## AgInOS (space group #14)
evGW0@r²SCAN results
onset of strong absorption (10 per μm): 2.801 eV
reflectance at 589 nm: 21.47 %
refractive index at 589 nm: 2.676
extinction coefficient at 589 nm: 0.342
refractive index at 193 nm: 2.139
extinction coefficient at 193 nm: 1.586

## MgZnInAl2 (space group #107)
r²SCAN+SOC results
formation energy: 0.02 eV per atom

## V2Mo3 (space group #166)
HSE03 results
density of states within about 0.2 eV of the Fermi level: 0.510 states/eV per atom

## RbSrRhF6 (space group #216)
PBEsol results
remark: without LO-TO splitting
highest zone-center phonon: 555 cm⁻¹

## ZrRuSi (space group #62)
LDA results
remark: doubtful: it includes the strain energy of another functional's geometry
formation energy: -0.93 eV per atom

## Ta2NbSbO10 (space group #6), +4.5% (010) biaxial strain
PBEsol results
remark: doubtful
electron effective mass: 1.37 electron masses

## CaRhCoP2 (space group #119), P = 12 GPa
r²SCAN results
density of states within about 0.2 eV of the Fermi level: 0.427 states/eV per atom
spin polarisation near the Fermi level: 22.37 %
largest spin moment on one atom: 0.873 μB

## Ag3O2 (space group #166)
MACE-MPA-0 (machine-learned potential) results
formation energy: -0.10 eV per atom

## MnFeCo2Ni4 (space group #25), (001) biaxial strain, ε∥ = -4.5%, ε⊥ = 0
LDA results
magnetic moment: 1.20 μB per atom

## ZrCrSe4 (space group P2/m)
LDA results
remark: doubtful: it includes the strain energy of another functional's geometry
formation energy: -0.79 eV per atom

## zinc oxide (space group #156), (0001) biaxial strain, ε∥ = +3.6%, ε⊥ = 0
r²SCAN+D3(BJ) results
calculated band gap: 1.10 eV
observed: unstrained ZnO (phase not stated): band gap 3.4 eV (bulk, experimental value)

## trinickel tetraselenide (space group #12), in the Pd3Se4 lattice
PBEsol results
density of states within about 0.2 eV of the Fermi level: 0.667 states/eV per atom

## CrSnS2 (space group R-3m), spins up-up-down
r²SCAN results
magnetic moment: 0.24 μB per atom

## Ti3N2O (space group #12)
TM results
density of states within about 0.4 eV of the Fermi level: 0.441 states/eV per atom

## FeCo2Pd (space group #156)
PBEsol results
lattice constant a: 2.576 Å
lattice constant c: 8.264 Å
density: 9.798 g/cm³
mean distance to the nearest neighbour: 2.474 Å

## MgLaNi2Ga2 (space group P-3m1), +0.8% biaxial strain in the (0001) plane
vdW-DF3-opt2 results
density of states within about 0.2 eV of the Fermi level: 0.638 states/eV per atom
energy relative to the unstrained cell: 1.271 meV/atom
mean in-plane stress, positive in tension: 1.528 GPa